- a C dangling bond (backed by three Si, a C adatom over a second-layer C) with added Cl near the interface of SiO2 on the polar faces of 4H-SiC, 0.4 Å into the amorphous SiO2 from interface 1, the Si face, (0001), of 4H-SiC against SiO2: r²SCAN (remark: one site in one model; one charge is only metastable; a lower structure may be missing; a nearby site is lower; a lower state of another sort isn't counted; the same calculation in HSE06 missed its lab check) thermodynamic transition level ε(+1/0) relative to the 4H-SiC valence band maximum -0.15 eV